Computed values

4H-SiC in P63mc, defect pair of a B-for-Si substitution and a vanadium-for-Si substitution, 4H polytype, charge -1, spin 1/2, on the hexagonal site of Si and the quasi-cubic site of Si, about C1 symmetry, nucleus: V with 4 C at 1.95 to 2.02 Å, part of the defect and with the most spin
functional: PBEsol on HSE06 geometries
remark: transition-metal guests' couplings missed their lab check; the orbital term is left out, and may be large
isotropic ⁵¹V hyperfine coupling a: -57.2 MHz
axial ⁵¹V hyperfine coupling b (A∥ = a + 2b): -68.5 MHz